Q: What does scalar-relativistic r2SCAN give for an isolated pair of neutral C and Ir atoms (lowest electronic state found, relative to the separate atoms) (remark: not checked against measurements)?
A: The interaction energy (0.5 Å apart) is 705.2 eV, the interaction energy (0.6 Å apart) is 391.9 eV and the interaction energy (0.7 Å apart) is 220.3 eV.

Task: estimate the r2SCAN-D4//ωB97X-D3(BJ) result for the dissociative attachment of a free electron to TiOBr₂ (gas phase, products TiBr₂⁻ and O) (remark: not checked against measurements; a ground state's spin is unsure).
Answer: thermochemical threshold energy at 0 K 5.29 eV

Q: What does scalar-relativistic r2SCAN give for an isolated pair of neutral K and Kr atoms (lowest electronic state found, relative to the separate atoms) (remark: not checked against measurements)?
A: The interaction energy (1.2 Å apart) is 68.80 eV, the interaction energy (1.3 Å apart) is 50.15 eV, the interaction energy (1.4 Å apart) is 37.02 eV, the interaction energy (1.5 Å apart) is 27.21 eV, the interaction energy (1.6 Å apart) is 20.00 eV and the interaction energy (1.8 Å apart) is 10.70 eV.

Task: estimate the r2SCAN-D4//ωB97X-D3(BJ) result for the gas-phase dissociation SeS → Se + S (remark: not checked against measurements).
Answer: bond dissociation energy at 0 K 4.14 eV

Task: estimate the ωB97X-D3(BJ) result for gaseous Zn(CH2SiMe3)Cl⁻ (doublet, anion of: chloro(trimethylsilylmethyl)zinc).
Answer: Hirshfeld charge on the Zn atom 0.01 e, Hirshfeld charge on the trimethylsilylmethyl ligand -0.54 e, Hirshfeld charge on the Cl atom -0.48 e, Hirshfeld spin population on the Zn atom 0.76, Hirshfeld spin population on the trimethylsilylmethyl ligand 0.17 and Hirshfeld spin population on the Cl atom 0.07

Task: estimate the transition-state theory on rev-vdW-DF2//r2SCAN+rVV10 result for the reaction Mo(MeCp)(CO)2(NO) → Mo(MeCp)(CO)(NO)* + CO* (Mo(MeCp)(CO)2(NO) = dicarbonyl(methylcyclopentadienyl)(nitrosyl)molybdenum) at a full inhibitor layer of acetylacetone (enol) (bound by Hacac → C5H7O2* + ½ H2; 2.7 per nm²) on clean (110) surface of tungsten (A = 1.48 nm², P = 10 Pa) (remark: not checked against measurements; from a constrained structure, not a true saddle; the final products' energy is unknown; the top may be a constrained point on the way into the layer; with estimated vibrations).
Answer: log10 of the net rate per site in s⁻¹, ignoring competing reactions (150 °C) -28.4, log10 of the net rate per site in s⁻¹, ignoring competing reactions (250 °C) -24.0 and log10 of the net rate per site in s⁻¹, ignoring competing reactions (350 °C) -20.9

Task: estimate the ωB97X-D3(BJ) result for gaseous TiCl4(OMe2)⁻ (doublet, anion of: tetrachloro(dimethyl ether)titanium).
Answer: Hirshfeld charge on the Ti atom 0.25 e, least positive Hirshfeld charge on one Cl atom -0.35 e, most positive Hirshfeld charge on one Cl atom -0.30 e, Hirshfeld charge on the dimethyl ether ligand 0.04 e, Hirshfeld spin population on the Ti atom 0.90 and lowest Hirshfeld spin population on one Cl atom 0.00

Task: estimate the r2SCAN+rVV10 result for the reaction OH* + HexSH → C6H13S* + H2O (HexSH = hexanethiol) on a-SiO₂ slab with 4.1 surface OH per nm² (simulation cell cross-section 1.45 nm²) (remark: this method missed its lab check on barriers; one patch of a glass that a learned potential made; the slab has a lower form).
Answer: activation barrier (from the adsorbed state) 1.53 eV and transition-state energy (relative to the separated reactants) 0.49 eV

Task: estimate the r2SCAN ΔSCF on r2SCAN+rVV10 geometries result for a surface Ga atom (bonded to H and 3 O; 1.0 Å below the adsorbate-free surface's top heavy atom) beside reacted B2H6 (split into B2H5 (on O) and H (on Ga)) on amorphous InGaZnO₄ surface with OH at an areal density of 6.9 nm⁻² (at a coverage of 0.86/nm²) (remark: its lab check passed, but had no case like this; one small patch, and a learned potential made the glass; the surface is metastable, as it has a lower form; other products may be lower).
Answer: core-level Ga 2p3/2 binding-energy shift (relative to the substrate's own line) 0.27 eV, initial-state part of the Ga 2p3/2 shift (relative to the substrate's own line) 0.00 eV and final-state (screening) part of the Ga 2p3/2 shift (relative to the substrate's own line) 0.27 eV

Task: estimate the DFT (LDA) result for wurtzite AlN alloyed with Ca and V at 4.17% and 2.08% of the cation sites, respectively (0 GPa, Al₄₅Ca₂VN₄₈ quasirandom supercell, single configuration, one polar domain) (remark: not checked against measurements).
Answer: elastic constant C11 364 GPa, elastic constant C12 142 GPa, elastic constant C13 118 GPa, elastic constant C33 330 GPa and elastic constant C44 106 GPa

Q: What does r2SCAN-D4/SMD//B3LYP-D4 give for the aqueous-phase hydrolysis of the Si-O linkage by H₃O⁺ in the Si(OH)₂F-OSiH₃ cluster representing SiO₂ (1 further explicit water, etchant at 1 mol/L, associative path) (remark: this method missed its lab check; with so few waters the separated reactants lie too high, so the etchant seems too reactive)?
A: The Gibbs energy of the reactant complex relative to the separated reactants (25 °C) is 24.3 kJ/mol, the Gibbs energy of the intermediate relative to the separated reactants (adduct, 25 °C) is 79.0 kJ/mol and the Gibbs energy of the product complex relative to the separated reactants (25 °C) is 50.1 kJ/mol.

Q: What does HISS give for O-vacancy defect in an a-Ga-Zn-O film composition of Ga:Zn = 2:1 (atomic) (independent structural model 2 with 168 atoms) (remark: a learned potential made the glass; not checked against measurements)?
A: The transition level below conduction band (+2/0, between each charge's most stable site) is 0.49 eV.

Task: estimate the RPBE//rev-vdW-DF2 result for Si* + WCl₆* → SiCl* + WCl₅* on Si-terminated tetragonal WSi₂(112).
Answer: activation barrier from the separately adsorbed reactants 0.72 eV

Q: What does PBEsol ΔSCF on HSE06 geometries give for a Si atom (bonded to 4 O at 1.57 to 1.65 Å; 3.3 Å from the defect's centre; 0.8 Å into the amorphous SiO2 from the interface) at interstitial H (charge -1; 0.5 Å into the amorphous SiO2 from the interface) in a stack of all-amorphous HfO₂-on-SiO₂ stack (remark: atoms' shifts narrowly missed their lab check; one small model of the interface; includes a wider rearrangement of the stack; the frozen core made Si's shifts 12% too large in test molecules)?
A: The core-level Si 2p binding-energy shift (relative to the same atom without the defect) is 0.25 eV, the initial-state part of the Si 2p shift (relative to the same atom without the defect) is 0.22 eV and the final-state (screening) part of the Si 2p shift (relative to the same atom without the defect) is 0.03 eV.

Q: What does r2SCAN-D4//ωB97X-D3(BJ) give for the gas-phase dissociative electron attachment e⁻ + ZnCl(dmp) → ZnCl + dmp⁻ (dmp: 3-dimethylaminopropyl) (remark: not checked against measurements)?
A: The thermochemical threshold energy at 0 K is 3.51 eV.

Q: What does CCSD(T)//ωB97X-D3(BJ) give for gas-phase SnF₂⁺ production via e⁻ + SnF₂(NH₂) → SnF₂⁺ + NH₂ + 2e⁻ (remark: not checked against measurements)?
A: The thermochemical threshold energy at 0 K is 12.16 eV.

Task: estimate the RPBE//rev-vdW-DF2 result for the reaction RuH2(PF3)4(g) + 2 O2(g) → Ru(s) + 4 POF3(g) + H2(g) (remark: this method missed its lab check, putting depositions too far uphill).
Answer: electronic reaction energy -8.63 eV, reaction free energy with each gas at 1 bar (200 °C) -9.74 eV, reaction free energy with each gas at 1 bar (300 °C) -9.96 eV and reaction free energy with each gas at 1 bar (400 °C) -10.17 eV

Task: estimate the transition-state theory on HSE06-D3(BJ)//r2SCAN+rVV10 result for the reaction MoCl5 → MoCl4* + Cl* at a full inhibitor layer of trichloro(propyl)silane (bound by Si(nPr)Cl3 + H* → SiC3H7Cl2* + HCl; 2.7 per nm²), less one molecule per cell, on a-Al₂O₃ slab with 7.2 surface OH per nm² (A = 1.11 nm², P = 10 Pa) (remark: not checked against measurements; one patch of a glass that a learned potential made; the product can fall back, so it assumes a further step that takes 1 s; the slab has a lower form; with estimated vibrations).
Answer: log10 of the net rate per site in s⁻¹, ignoring competing reactions (250 °C) -8.6, log10 of the net rate per site in s⁻¹, ignoring competing reactions (400 °C) -9.2 and log10 of the net rate per site in s⁻¹, ignoring competing reactions (550 °C) -10.0

Q: What does r2SCAN on HSE06 geometries give for the Mn_Zn defect in wurtzite ZnO (charge +1, spin 2, about Cs symmetry, nucleus: O with 1 Mn at 1.90 Å and 3 Zn at 2.02 to 2.07 Å, 1.9 Å from the atom with the most spin)?
A: The quadrupole coupling eQVzz/h of ¹⁷O is -1.89 MHz and the net spin on the atom (in its Voronoi cell) is 0.055 electrons.

Task: estimate the RPBE//rev-vdW-DF2 result for the reaction MoCp2Cl* → MoCpCl* + (Cp)* on Mo(110) (remark: further bonds break past the saddle; the top lies below the separated reactants or products).
Answer: activation barrier from the adsorbed reactant -0.01 eV

Task: estimate the r2SCAN+rVV10//rev-vdW-DF2 result for the reaction Ta(CH₃O)₅* + H* → Ta(CH₃O)₄* + CH₃OH* on Al-terminated Al₃Ta(110) (remark: the same calculation in rev-vdW-DF2 missed its lab check).
Answer: activation barrier from the separately adsorbed reactants 1.83 eV

Task: estimate the transition-state theory on HSE06-D3(BJ)//r2SCAN+rVV10 result for the reaction [CHO2]* + MoO2Cl2 → Cl* + [CHO2]MoO2Cl at a full inhibitor layer of HCOOH (bound by HCOOH + NH2* → CHO2* + NH3; 4.3 per nm²), less one molecule per cell, on amorphous Si₃N₄ with 4.3 NH₂ and 4.3 NH per 100 Å² of surface (A = 1.16 nm², P = 10 Pa) (remark: not checked against measurements; an unconfirmed saddle; its edge-sharing tetrahedra may be unusually reactive; one patch of a glass that a learned potential made; the slab has a lower form; with estimated vibrations).
Answer: log10 of the rate constant of the reaction from the adsorbed state in s⁻¹ (400 °C) -0.3

Task: estimate the r2SCAN+rVV10 result for a 5-layer stack of BN in Ab Ca Ab Bc Ca stacking (stacking listed bottom to top, anions in uppercase) (remark: not checked against measurements).
Answer: conduction band minimum relative to the vacuum above (at M) -1.058 eV, share of the conduction band minimum on layer 1 from the bottom 1 %, share of the conduction band minimum on layer 2 from the bottom 7 %, share of the conduction band minimum on layer 3 from the bottom 23 %, share of the conduction band minimum on layer 4 from the bottom 40 % and share of the conduction band minimum on layer 5 from the bottom 29 %

Q: What does DFT (r2SCAN) give for an In atom (bonded to 5 O; 3.93 Å from the defect) at interstitial H (charge +1; as a hydroxyl; nearest metals Zn at 2.4 Å, Zn at 2.6 Å, In at 2.6 Å, In at 2.8 Å and In at 3.0 Å) in a-InZnO (In:Zn = 1:1) (remark: such values missed their lab check, which had only other elements; a learned potential made the glass)?
A: The quadrupole coupling C_Q of ¹¹⁵In is -416 MHz and the field-gradient asymmetry η is 0.64.

Q: What does hybrid DFT (HSE06) give for a nearest-neighbor F_O–Hᵢ pair in rhombohedral LaAlO₃ (R3̄c) (ground-state configuration in each charge state) (remark: rough, as the host's stress is far from linear; the pair may not be bound; not checked against measurements)?
A: The pressure coefficient of the transition level's height above the valence band (+2/0) is 11 meV/GPa and the pressure coefficient of the transition level's depth below the conduction band (+2/0) is -20 meV/GPa.

Q: What does transition-state theory on rev-vdW-DF2 with r2SCAN+rVV10's prefactor give for a single Rh adatom on TiN(111), with a full layer of O in the places of the next N (remark: the same calculation in r2SCAN+rVV10 missed its lab check on barriers; an idealized termination)?
A: The rate per path of hopping in the easiest direction (25 °C) is 1.7e+06 s⁻¹, the rate per path of hopping in the easiest direction (100 °C) is 3e+07 s⁻¹, the rate per path of hopping in the easiest direction (250 °C) is 7.8e+08 s⁻¹ and the rate per path of hopping in the easiest direction (400 °C) is 4.8e+09 s⁻¹.

Task: estimate the rev-vdW-DF2 result for an adlayer of cod on Ir(111) (1.61 nm² cell, cod: 1,5-cyclooctadiene).
Answer: work function (0.6 per nm²) 4.81 eV, mean Bader charge per adsorbate (0.6 per nm²) -0.04 e, work function (1.2 per nm²) 4.35 eV, mean Bader charge per adsorbate (1.2 per nm²) -0.18 e, work function (1.9 per nm²) 4.05 eV and mean Bader charge per adsorbate (1.9 per nm²) -0.26 e

Q: What does scalar-relativistic PBE0 give for an isolated Sn⁰–Te⁰ atom pair (b = 0 trajectory on the lowest electronic state found, as a function of relative translational energy) (remark: not checked against measurements)?
A: The distance of closest approach (at 1000 eV) is 0.736 Å and the distance of closest approach (at 3000 eV) is 0.530 Å.

Q: What does CCSD(T)//ωB97X-D3(BJ) give for the gas-phase dissociative ionization e⁻ + PhCOOH → C7H5O (SMILES O=[C]c1ccccc1) + OH⁺ + 2 e⁻ (parent molecule: benzoic acid)?
A: The thermochemical threshold energy at 0 K is 17.57 eV.

Task: estimate the binary-encounter-Bethe (BEB) theory on Hartree-Fock orbitals with an ωB97M-V threshold result for gaseous MnOF (name: fluorooxomanganese) (remark: not checked against measurements; its ionization threshold is unsure; Hartree-Fock's electronic state may differ from DFT's; spin-contaminated).
Answer: electron-impact ionization rate coefficient (Maxwellian electrons, kT = 2 eV) 5.5e-17 m³/s, electron-impact ionization rate coefficient (Maxwellian electrons, kT = 3 eV) 5.4e-16 m³/s, electron-impact ionization rate coefficient (Maxwellian electrons, kT = 5 eV) 4.3e-15 m³/s and electron-impact ionization rate coefficient (Maxwellian electrons, kT = 10 eV) 2.7e-14 m³/s

Task: estimate the HSE06+rVV10 on r2SCAN+rVV10 geometries result for lone Y atom on a substrate-free h-BN monolayer having a single vacancy at an N site (remark: the same calculation in r2SCAN+rVV10 missed its lab check; a lower path may be missing).
Answer: energy relative to the free atom (at the transition state for passing through) 1.11 eV and energy relative to an adatom on the pristine sheet (at the transition state for passing through) 1.64 eV

Q: What does r2SCAN with semicore states give for a Ga atom (bonded to 6 O at 1.94 to 2.20 Å) in amorphous InGaZnO_x (In/Ga/Zn molar ratio 5/1/3) (melt-quench model no. 4, without defects) (remark: such values missed their lab check; a learned potential made the glass)?
A: The quadrupole coupling C_Q of ⁷¹Ga is 15.9 MHz.